DFT results

With TPSS, we obtain for SiGeC$_{4}$N$_{8}$ (#215) an electron effective mass of 1.10 m_e. Calculations on CsFrTeCl$_{6}$ (#216) with EV93 yield an electron effective mass of 0.82 m_e. With r2SCAN+rVV10, we obtain for Rb2Co2NiS4 (Fmmm) (remark: doubtful) an electron effective mass of 1.03 m_e. With LAK, we obtain for CoNbTe$_{2}$ (#156) an electron effective mass of 0.87 m_e. With PBEsol, we obtain for WCaBaO$_{3}$F$_{4}$ (#9) (remark: doubtful) an electron effective mass of 2.09 m_e. Calculations on K$_{2}$RbBr$_{3}$ (#164) with EV93 yield an electron effective mass of 0.42 m_e. Calculations on SnGeSb$_{4}$Te$_{8}$ (#12) with r2SCAN+rVV10 yield an electron effective mass of 0.10 m_e. With PBEsol, we obtain for SnGeSi$_{4}$N$_{8}$ (#6) an electron effective mass of 0.42 m_e. With r2SCAN+D3(BJ)-ATM, we obtain for AlAuZr (#216) an electron effective mass of 0.40 m_e. With r2SCAN, we obtain for LiSbO$_{2}$ (#129) an electron effective mass of 0.29 m_e. With MGGAC, we obtain for HfP$_{2}$O$_{6}$F$_{2}$ (#164) (remark: doubtful) an electron effective mass of 1.05 m_e. With PBEsol+D3(BJ), we obtain for CaLiNaBr$_{4}$ (#8) an electron effective mass of 0.79 m_e. With MVS, we obtain for a sheet of GaIn$_{3}$TeSe$_{3}$ (#6) (1 layer) an electron effective mass of 0.49 m_e. With r2SCAN+rVV10, we obtain for Bi$_{2}$S$_{2}$Te (#166) an electron effective mass of 0.18 m_e. Calculations on Ga$_{6}$N$_{5}$P (#146) with TASK yield an electron effective mass of 0.18 m_e. Calculations on UNaKCsCl$_{6}$ (#216) with r2SCAN yield an electron effective mass of 0.49 m_e. With HSEsol, we obtain for WMnGa$_{2}$O$_{8}$ (#65) an electron effective mass of 0.46 m_e. Calculations on HgS (Pnma) with LDA yield an electron effective mass of 0.32 m_e. In the lab, HgS (sphalerite, F-43m) shows an electron mass of 0.045 m_e. With PBEsol, we obtain for CaRbCsCl$_{4}$ (#107) an electron effective mass of 0.43 m_e. Calculations on ZrHf$_{3}$Se$_{4}$H$_{8}$ (#160) with AM05 (remark: doubtful: the gap is so narrow that the bands may be inverted) yield an electron effective mass of 0.29 m_e. Calculations on AgP$_{2}$BiSe$_{6}$ (#148) with r2SCAN+rVV10 yield an electron effective mass of 0.25 m_e. With r2SCAN, we obtain for Cd2ZnHg3S5Te (P1) an electron effective mass of 0.08 m_e. Calculations on Ga$_{4}$SiGeTe$_{2}$ (#82) with LDA yield an electron effective mass of 0.03 m_e. With PBEsol, we obtain for Al$_{2}$Ga$_{4}$AsSb$_{5}$ (#5) an electron effective mass of 0.03 m_e. With TM, we obtain for In$_{2}$SSe$_{2}$ (#12) an electron effective mass of 0.15 m_e. With TASK, we obtain for Cd2SeTe (I-42d) an electron effective mass of 0.13 m_e. With LDA, we obtain for MoWS$_{3}$Te (#6) an electron effective mass of 0.64 m_e. Calculations on CuRbH$_{2}$ (#227) with LDA yield an electron effective mass of 0.21 m_e. Calculations on Cd$_{5}$S$_{4}$Se (#82) with HISS+SOC yield an electron effective mass of 0.17 m_e. With rev-vdW-DF2, we obtain for Ge$_{2}$SeTe (#26) an electron effective mass of 0.18 m_e. With r2SCAN+D4, we obtain for LaSbO4 (C2/c) an electron effective mass of 0.46 m_e. With r2SCAN, we obtain for VTa$_{2}$O$_{6}$ (#12) (remark: doubtful) an electron effective mass of 1.48 m_e.